Calculated properties

| Formula | Space group | Case | Functional | Energy relative to the unstrained cell [meV/atom] | Mean in-plane stress, positive in tension [GPa] |
|---|---|---|---|---|---|
| SrW2O6 | C2/m | biaxial ε_∥ = -0.5%, (001) plane | BLYP | 0.627 | -1.302 |